r²SCAN+rVV10 run on (010)-oriented orthorhombic palladium disulfide surface, 8.4 Å film finished: electron affinity χ = 4.99 eV
GGA-PBE run on Zn2Al5 [C2/m], In dopant on a Zn site (InZn), under +1.5% of biaxial strain in the (001) plane ({311} on the underlying cubic axes), 1 in 10 finished: density of states within about 0.4 eV of the Fermi energy = 0.372 states/eV per atom
EAM (force field) run on (110)-oriented TiNiCu surface [I4mm], 11.1 Å film finished: E_surf = 1.62 J m-2
HSE06@PBE run on (100)-oriented Cs2PdI6 surface [I4/mmm], 9.2 Å film finished: calculated bandgap = 1.77 eV